Computed values

## Hf3Zr2S8Te2 (space group Cm), sheet, 2 layers
HSE12 results
ionization energy: 5.62 eV